{"compound": "tetragonal PdBe12", "space_group": "#139", "system": "substitutional cadmium on the palladium site, 1 in 4", "method": "GGA-PBEsol", "substitution energy [eV]": 3.28}
{"compound": "hexagonal SnAg2", "space_group": "#189", "method": "vdW-DF2", "density of states within about 0.4 eV of the Fermi level [states/eV per atom]": 0.314}
{"compound": "triclinic Mo13Ti13Si2C24", "space_group": "#1", "system": "middle pair", "method": "HSE", "density of states within about 0.4 eV of the Fermi level [states/eV per atom]": 0.073}
{"compound": "α-TeVO4", "space_group": "P21/c", "system": "Ta substituting for V, 1 in 8", "method": "HSE", "calculated widest gap near the Fermi level [eV]": 2.337, "calculated gap between filled and empty levels [eV]": 2.337, "net spin moment of the cell [μB]": 8, "largest spin moment on one atom [μB]": 1.624}
{"compound": "Zr3AlC2 MAX phase", "space_group": "P63/mmc", "system": "Ru substituting for Al, 1 in 6", "method": "GGA-PBEsol", "substitution energy [eV]": 1.18}
{"compound": "hexagonal AlSc4N3", "space_group": "#194", "system": "substitutional silicon on the aluminum site, 25% Si", "method": "SOGGA", "density of states within about 0.4 eV of the Fermi level [states/eV per atom]": 0.251}
{"compound": "orthorhombic AuSr2Ge3", "space_group": "#69", "system": "substitutional gallium on the germanium site (site 2 of 2), 1 in 12", "method": "r²SCAN", "lattice constant a [Å]": 8.666, "lattice constant b [Å]": 9.254, "lattice constant c [Å]": 15.00, "mean distance from the doped site to its 3 nearest neighbours [Å]": 2.461, "change in volume per atom [%]": 0.089}
{"compound": "alpha-magnesium sesquicarbide", "system": "(100)-oriented surface, 7.9 Å film", "method": "PBEsol+D3(BJ)", "ionization energy [eV]": 4.62}
{"compound": "triclinic Ag3CuGe2S6", "space_group": "#1", "method": "r²SCAN", "mean electron effective mass [m_e]": 0.15}
{"compound": "Al3N2P", "space_group": "I-4m2", "system": "Se substituting for P, 1 in 9", "method": "GGA-PBEsol", "substitution energy [eV]": 0.08}
{"compound": "tetragonal Pt4Co", "space_group": "#87", "system": "(110)-oriented surface, 12.9 Å film", "method": "GGA-PBEsol", "net magnetic moment [μB/atom]": 0.60}
{"compound": "tetragonal AlAgSiTe4", "space_group": "#82", "method": "r²SCAN", "mean electron effective mass [m_e]": 0.49}
{"compound": "tetragonal Hf2SiGeO8", "space_group": "#119", "method": "revTPSS", "mean electron effective mass [m_e]": 0.52}
{"compound": "cubic Ag3Te", "space_group": "#221", "method": "r2SCAN+SOC", "remark": "doubtful: it includes the strain energy of another functional's geometry", "formation energy [eV/atom]": 0.03}
{"compound": "tetragonal Zr2Hf3C2N3", "space_group": "#107", "system": "neutral missing carbon atom (next to 5 Hf and 1 Zr), 50-atom cell, from the pure elements", "method": "GGA-PBEsol", "formation energy [eV]": 1.50}
{"compound": "orthorhombic strontium orthostannate", "space_group": "#55", "method": "r²SCAN", "lattice constant a [Å]": 6.089, "lattice constant b [Å]": 10.10, "lattice constant c [Å]": 3.372}
{"compound": "triclinic CsHS2O7", "space_group": "#2", "system": "(010)-oriented surface, 7.6 Å film", "method": "GGA-PBEsol", "ionization energy [eV]": 7.89}
{"compound": "YbBr2", "space_group": "Pbcn", "system": "(010) surface, 8.1 Å film", "method": "r²SCAN", "surface energy [J/m2]": 0.34}
{"compound": "monoclinic Au12Ba", "space_group": "#12", "system": "substitutional cadmium on the gold site (site 2 of 3), 1 in 24", "method": "HSE", "density of states within about 0.4 eV of the Fermi level [states/eV per atom]": 0.215}
{"compound": "monoclinic manganese(II) pyroarsenate", "space_group": "#12", "method": "r²SCAN", "remark": "not the ground state; doubtful: the result may have an error that comes from the set-up or the analysis", "largest spin moment on one atom [μB]": 4.386}
{"compound": "tetragonal Cu8Sb", "space_group": "#139", "system": "(100)-oriented surface, 7.8 Å film", "method": "HSE", "density of states within about 0.2 eV of the Fermi level [states/eV per atom]": 0.150}
{"compound": "tetragonal AlAgMg2Te4", "space_group": "#121", "system": "substitutional sulfur on the tellurium site, 1 in 20", "method": "HSE", "calculated widest gap near the Fermi level [eV]": 2.651, "calculated gap between filled and empty levels [eV]": 2.651}
{"compound": "Zr5Sb4", "space_group": "P63/mcm", "method": "vdW-DF", "density of states within about 0.4 eV of the Fermi level [states/eV per atom]": 0.606}
{"compound": "Rb3TeF", "space_group": "Pm-3m", "method": "r²SCAN", "volume [Å³/atom]": 33.8}